Compound & Functional & E_form [eV/atom] \\
\hline
double perovskite Sr2AlSbO6 & r2SCANh & -2.80 \\